Calculated properties

amorphous indium-zinc oxide (5:1 In:Zn), O atom (bonded to 2 In and 1 Zn; to 3 In and 1 Zn without the defect; 2.88 Å from the defect) at an O vacancy holding one H (charge -1; as H on metal; the missing O was bonded to 4 In; nearest metals In at 1.9 Å, In at 2.0 Å, In at 2.3 Å, In at 2.9 Å and Zn at 3.7 Å); LAK on r²SCAN geometries (remark: such values missed their lab check; a learned potential made the glass; it may ionize in a larger cell; metals trap two of the electrons, and in HSE06 such forms are almost never as stable as charge +1); ¹⁷O QCC (C_Q) 3.44 MHz
amorphous In-Ga oxide (In:Ga = 2:1), O atom (bonded to 2 In and 1 Ga; 3.54 Å from the defect) at an O vacancy (charge 0; the missing O was bonded to 3 In and 1 Ga; nearest metals In at 2.0 Å, In at 2.1 Å, In at 2.1 Å, Ga at 2.3 Å and Ga at 4.0 Å); LAK on r²SCAN geometries (remark: such values missed their lab check; a learned potential made the glass; it may ionize in a larger cell); ¹⁷O QCC (C_Q) 4.70 MHz
amorphous indium-zinc oxide (1:1 In:Zn), O atom (bonded to 2 In and 1 Zn at 1.88 to 2.10 Å), defect-free, quenched sample 6; HSE06 on r²SCAN geometries (remark: such values missed their lab check; a learned potential made the glass); ¹⁷O QCC (C_Q) 4.24 MHz
amorphous indium-zinc oxide (2:1 In:Zn), O atom (bonded to 3 In and 1 Zn; 3.87 Å from the defect) at interstitial H (charge -1; as a hydroxyl; nearest metals In at 2.4 Å, In at 2.7 Å, In at 2.7 Å, In at 2.8 Å and Zn at 2.8 Å); r²SCAN (remark: such values missed their lab check; a learned potential made the glass; the structure isn't a minimum in HSE06; it may ionize in a larger cell; metals trap two of the electrons, and in HSE06 such forms are almost never as stable as charge +1; the sign means little, as η is near 1); ¹⁷O QCC (C_Q) -0.81 MHz; EFG asymmetry parameter η 0.97
a-InGaZnO (In:Ga:Zn = 3:1:1), O atom (bonded to 2 In and 1 Ga at 1.83 to 2.35 Å), defect-free, quenched sample 7; HSE06 on r²SCAN geometries (remark: such values missed their lab check; a learned potential made the glass); ¹⁷O QCC (C_Q) 5.93 MHz
amorphous gallium-zinc oxide (5:1 Ga:Zn), O atom (bonded to 1 Ga and 2 Zn; to 2 Ga and 2 Zn without the defect; 2.28 Å from the defect) at an O vacancy (charge 0; the missing O was bonded to 2 Ga and 1 Zn; nearest metals Ga at 1.2 Å, Ga at 1.6 Å, Zn at 2.5 Å, Ga at 3.1 Å and Ga at 3.3 Å); HSE06 on r²SCAN geometries (remark: such values missed their lab check; a learned potential made the glass); ¹⁷O QCC (C_Q) 4.08 MHz
amorphous In-Ga-Zn oxide (In:Ga:Zn = 1:3:2), O atom (bonded to 1 In and 2 Ga at 1.85 to 2.15 Å), defect-free, quenched sample 6; HSE06 on r²SCAN geometries (remark: such values missed their lab check; a learned potential made the glass); ¹⁷O QCC (C_Q) 5.13 MHz
amorphous In-Ga-Zn oxide (In:Ga:Zn = 3:2:1), O atom (of a hydroxyl; neighbours Ga at 2.02 Å (which has 5 O), In at 2.17 Å (6 O), In at 2.21 Å (6 O); H at 0.994 Å; 0.99 Å from the defect) at interstitial H (charge +1; as a hydroxyl; nearest metals Ga at 2.4 Å, Ga at 2.6 Å, Ga at 2.6 Å, In at 2.6 Å and In at 2.9 Å); r²SCAN (remark: such values missed their lab check; a learned potential made the glass); ¹⁷O QCC (C_Q) -4.59 MHz; EFG asymmetry parameter η 0.58
amorphous indium-zinc oxide (1:5 In:Zn), O atom (bonded to 4 Zn at 1.92 to 1.98 Å), defect-free, quenched sample 6; HSE06 on r²SCAN geometries (remark: such values missed their lab check; a learned potential made the glass; the sign means little, as η is near 1); ¹⁷O QCC (C_Q) -2.20 MHz
a-InGaZnO (In:Ga:Zn = 2:1:3), O atom (bonded to 3 In and 1 Zn at 1.98 to 2.27 Å), defect-free, quenched sample 5; HSE06 on r²SCAN geometries (remark: such values missed their lab check; a learned potential made the glass); ¹⁷O QCC (C_Q) -2.67 MHz
amorphous gallium-zinc oxide (1:1 Ga:Zn), O atom (bonded to 3 Ga; 3.29 Å from the defect) at interstitial H (charge -1; as a hydroxyl; nearest metals Zn at 2.4 Å, Ga at 2.4 Å, Zn at 2.4 Å, Zn at 2.6 Å and Ga at 3.2 Å); LAK on r²SCAN geometries (remark: such values missed their lab check; a learned potential made the glass; metals trap two of the electrons; includes a lasting rearrangement of the glass); ¹⁷O QCC (C_Q) 4.69 MHz
amorphous In2O3, O atom (bonded to 3 In; 3.35 Å from the defect) at interstitial H (charge +1; as a hydroxyl; nearest metals In at 2.5 Å, In at 2.6 Å, In at 2.6 Å, In at 3.0 Å and In at 3.4 Å); r²SCAN (remark: such values missed their lab check; a learned potential made the glass); ¹⁷O QCC (C_Q) 6.02 MHz; EFG asymmetry parameter η 0.22